DFT results

Task: estimate the LDA result for TaFeAs (space group Pnma).
Answer: density of states within about 0.4 eV of the Fermi level 0.566 states/eV per atom

Task: estimate the MACE-MPA-0 (machine-learned potential) result for Sc8AsP3Sb4 (space group I4/mmm).
Answer: volume 23 Å³ per atom